Computed values

We ran DFT (PBEsol) on triclinic tantalum vanadium oxide (TaV3O10) in P1, triclinic and found that its transverse speed of sound in a polycrystal is 3.465 km/s and its elastic Debye temperature is 520.6 K. We ran DFT (PBEsol) on orthorhombic Sn2HfGeO8 in Cmm2, orthorhombic and found that its transverse speed of sound in a polycrystal is 3.687 km/s and its elastic Debye temperature is 541.7 K. We ran DFT (PBEsol) on monoclinic ordered Ba0.25Sr0.5Ca0.25S in P2/m, monoclinic and found that its transverse speed of sound in a polycrystal is 2.964 km/s and its elastic Debye temperature is 326.6 K. We ran hybrid DFT (HSE06) on orthorhombic V2Ni intermetallic in Fmmm, orthorhombic and found that its transverse speed of sound in a polycrystal is 3.010 km/s and its elastic Debye temperature is 440.8 K. We ran PET-OMAD-S (machine-learned potential) on MgGePN in I212121 and found that its transverse speed of sound in a polycrystal is 3.247 km/s and its elastic Debye temperature is 428.6 K. When orthorhombic Nb2V3Zn intermetallic in Amm2, orthorhombic is calculated with PET-OMAD-S (machine-learned potential), the transverse speed of sound in a polycrystal is 2.099 km/s and the elastic Debye temperature is 289.1 K. When monoclinic In3Hg3As2PSe3 in Cm, monoclinic is calculated with PET-OMat-S (machine-learned potential), the transverse speed of sound in a polycrystal is 1.784 km/s and the elastic Debye temperature is 191.8 K. We ran PET-MAD-S 1.6 (machine-learned potential) on cubic Ca4Po3Te in Pm-3m, cubic and found that its transverse speed of sound in a polycrystal is 2.158 km/s and its elastic Debye temperature is 219.4 K. We ran MACE-MPA-0 (machine-learned potential) on hexagonal molybdenum tungsten hydride (Mo5WH6) in P-62m, hexagonal and found that its transverse speed of sound in a polycrystal is 3.333 km/s and its elastic Debye temperature is 540.3 K. We ran SevenNet-l3i5 (machine-learned potential) on monoclinic ZnMgHg4SeTe5 in Cm, monoclinic and found that its transverse speed of sound in a polycrystal is 1.400 km/s and its elastic Debye temperature is 144.2 K. We ran HSEsol+SOC on orthorhombic ordered CsLi2P0.5Sb0.5 in Pmm2, orthorhombic and found that its transverse speed of sound in a polycrystal is 1.858 km/s and its elastic Debye temperature is 203.8 K. When orthorhombic Sr2AgMg intermetallic in Amm2, orthorhombic is calculated with DFT (PBEsol), the transverse speed of sound in a polycrystal is 1.563 km/s and the elastic Debye temperature is 161.3 K. When YLu3S8 in P1 is calculated with DFT (r2SCAN), the transverse speed of sound in a polycrystal is 2.577 km/s and the elastic Debye temperature is 306.1 K. We ran DFT (PBEsol) on monoclinic HfSnSi2O8 in P2/m, monoclinic and found that its transverse speed of sound in a polycrystal is 4.482 km/s and its elastic Debye temperature is 689.0 K. We ran DFT (PBEsol) on monoclinic magnesium zinc cadmium oxide (MgZnCd5O7) in Cm, monoclinic and found that its transverse speed of sound in a polycrystal is 1.879 km/s and its elastic Debye temperature is 258.7 K. When orthorhombic cesium gold bromide (Cs2AuBr) in Cmcm, orthorhombic is calculated with DFT (PBEsol), the transverse speed of sound in a polycrystal is 1.062 km/s and the elastic Debye temperature is 100.7 K. We ran hybrid DFT (HSE06) on orthorhombic TaPt intermetallic in Cmcm, orthorhombic and found that its transverse speed of sound in a polycrystal is 2.026 km/s and its elastic Debye temperature is 266.6 K. When hexagonal cobalt molybdenum nitride (CoMoN2) in P63/mmc, hexagonal is calculated with DFT (PBEsol), the transverse speed of sound in a polycrystal is 3.748 km/s and the elastic Debye temperature is 594.8 K. When Cs2NaLiMn2Te4 in C222 is calculated with PET-OMat-S (machine-learned potential) (remark: not the ground state), the transverse speed of sound in a polycrystal is 1.456 km/s and the elastic Debye temperature is 147.4 K. When MgZn3Se2Te2 in Pm is calculated with DFT (PBEsol), the transverse speed of sound in a polycrystal is 2.075 km/s and the elastic Debye temperature is 233.0 K. When orthorhombic Al3InAsBi3 in Pmm2, orthorhombic is calculated with DFT (PBEsol), the transverse speed of sound in a polycrystal is 1.957 km/s and the elastic Debye temperature is 207.1 K. When triclinic K2SeSO8 in P1, triclinic is calculated with DFT (PBEsol), the transverse speed of sound in a polycrystal is 1.826 km/s and the elastic Debye temperature is 236.6 K. When triclinic Ga2CdS3Se in P1, triclinic is calculated with hybrid DFT (HSE06), the transverse speed of sound in a polycrystal is 2.314 km/s and the elastic Debye temperature is 265.8 K. We ran DFT (PBEsol) on orthorhombic cadmium zinc telluride (CdZn2Te3) in C2221, orthorhombic and found that its transverse speed of sound in a polycrystal is 1.858 km/s and its elastic Debye temperature is 199.5 K.